DFT results

Crystal; System; Theory; Remark; Result
SiO2(101) (α-cristobalite, single SiOH: 4.9 nm⁻²); "surface O atom (bonded to Si, and to Hf of the adsorbate; 0.3 Å below the adsorbate-free surface's top heavy atom) beside the adsorbed product of the step O-HfBr3* + NH3 → O-HfBr2(NH2)* + HBr (earlier: HfBr4 binds at O-H and loses Br as HBr), coverage 0.61 per nm²"; r2SCAN ΔSCF on r2SCAN+rVV10 geometries; "its lab check passed, but had no case like this; the product may have lower forms"; "O 1s binding energy (referenced to the vacuum level of the adsorbate-free surface, calibrated to one measured line) 537.15 eV; E_B(O 1s) − E_B(substrate O 1s) -0.83 eV; O 1s XPS shift due to initial-state effects, measured from the substrate's own peak -0.15 eV; screening component of the substrate-referenced oxygen 1s binding-energy shift -0.68 eV"
hydroxylated monoclinic HfO2(-111) surface (2.3 terminal OH/nm², 2.3 bridging OH/nm²); "O atom (bonded to C and Hf, and to Hf of the surface; one of 2 alike) of intact adsorbed Hf(OMe)4, coverage 0.76 per nm²"; r2SCAN ΔSCF on r2SCAN+rVV10 geometries; "its lab check passed, but had no case like this; a bond of the surface opens"; "O 1s binding energy (referenced to the vacuum level of the adsorbate-free surface, calibrated to one measured line) 536.50 eV; E_B(O 1s) − E_B(substrate O 1s) 1.29 eV; O 1s XPS shift due to initial-state effects, measured from the substrate's own peak 0.45 eV; screening component of the substrate-referenced oxygen 1s binding-energy shift 0.84 eV"
amorphous InGaZnO4 with 6.9 OH per nm²; "O atom (in Cl4HOSi2; bonded to H and Si; donating an H bond to O) of the adsorbed product of the step O-Si(SiCl3)Cl2* + H2O → O-Si(SiCl3)Cl(OH)* + HCl (earlier: Si2Cl6 binds at O-H and loses Cl as HCl; SiCl3 = trichlorosilyl), coverage 0.86 per nm²"; PBEsol ΔSCF on r2SCAN+rVV10 geometries; "its lab check passed, but had no case like this; one small patch, and a learned potential made the glass; the surface is metastable, as it has a lower form; the product may have lower forms"; "O 1s binding energy (referenced to the vacuum level of the adsorbate-free surface, calibrated to one measured line) 536.71 eV; E_B(O 1s) − E_B(substrate O 1s) 2.07 eV"
metal-insulator-metal stack of amorphous HfO2 and amorphous SiO2 with TiN(001) electrodes (oxygen excess of 1.7 nm⁻²); "added O atom (bonded to 6 Ti at 2.14 to 2.23 Å; 4.2 Å into the electrode from the electrode's outer plane against the amorphous HfO2) at O on N's site (4.2 Å into the electrode from the electrode's outer plane against the amorphous HfO2) in a stack"; PBEsol ΔSCF on r2SCAN geometries; "atoms' shifts narrowly missed their lab check; one small model of the interface"; O 1s binding energy relative to the Fermi level, calibrated to one measured line 531.57 eV
Ru(0001) slab with an ordered (2×2) overlayer of O adatoms in threefold hcp positions (¼ monolayer); "surface O atom (bonded to H and 2 Ru; 0.5 Å above the adsorbate-free surface's top heavy atom) beside the adsorbed product of the step H2S → SH* + H* (H2S dissociates at a bond to H), coverage 0.99 per nm²"; PBEsol ΔSCF on r2SCAN+rVV10 geometries; the product may have lower forms; O 1s binding energy (referenced to the Fermi level, calibrated to one measured line) 530.81 eV
hydroxyl-covered (0001) face of alpha-Al2O3 bearing 15.3 bridged OH groups per square nanometre; "surface O atom (bonded to H and 2 Al, and to Ga of the adsorbate; donating 2 H bonds to O; 0.1 Å above the adsorbate-free surface's top heavy atom) beside the adsorbed product of the step O-H* + GaMe3 → O-GaMe2* + CH4, coverage 0.73 per nm²"; HSE06 ΔSCF on r2SCAN+rVV10 geometries; "its lab check passed, but had no case like this; the product may have lower forms"; "O 1s binding energy (referenced to the vacuum level of the adsorbate-free surface, calibrated to one measured line) 535.93 eV; E_B(O 1s) − E_B(substrate O 1s) 1.77 eV"
W(110)/a-Al2O3/W(110) (+6.2 O/nm²); "O atom (bonded to 1 Al at 1.80 Å and 2 W at 2.04 to 2.05 Å; 1.7 Å into the amorphous Al2O3 from the electrode's outer plane) in a stack"; LAK ΔSCF on r2SCAN geometries; "atoms' shifts narrowly missed their lab check; one small model of the interface; the stack has a lower, rebuilt form; the oxide's binding energies are probably too high"; O 1s binding energy relative to the Fermi level, calibrated to one measured line 530.67 eV
TiN(111), with a full layer of O in the places of the next N, and H on one O in three; "surface O atom (bonded to 3 Ti, and to Al of the adsorbate; 0.1 Å above the adsorbate-free surface's top heavy atom) beside intact adsorbed AlCl3, coverage 1.08 per nm²"; RPBE ΔSCF on r2SCAN+rVV10 geometries; "its lab check passed, but had no case like this; an idealized termination"; O 1s binding energy (referenced to the Fermi level, calibrated to one measured line) 531.15 eV
β-Si3N4(0001) with 6.0 NH2 and 6.0 NH per nm²; "O atom (in CH3O3S, which has no bond to the surface; bonded to S; accepting an H bond from N; one of 3 alike) of reacted MeSO3H (split into CH3O3S (with no bond to the surface) and H (on N)), coverage 0.67 per nm²"; r2SCAN ΔSCF on r2SCAN+rVV10 geometries; "its lab check passed, but had no case like this; other products may be lower"; O 1s binding energy (referenced to the vacuum level of the adsorbate-free surface, calibrated to one measured line) 535.30 eV